Q: What does HSE06+D3 give for Ga2ZrF6 [P-3m1]?
A: The enthalpy of formation is -2.84 eV/atom.

Task: estimate the r2SCAN meta-GGA result for Zr3Sb [I-4].
Answer: enthalpy of formation -0.57 eV/atom

Task: estimate the r2SCAN+rVV10 result for LiSn2Te3 [P-3m1].
Answer: enthalpy of formation -0.47 eV/atom

Task: estimate the HSE06+D3 result for Sb4Te3Se3 [Cm].
Answer: enthalpy of formation -0.20 eV/atom